Simulation summary

Crystal; Space group; Theory; Cell volume per atom [Å³/atom]
TiMoN₂; R-3m; PET-OMat-S (machine-learned potential); 9.8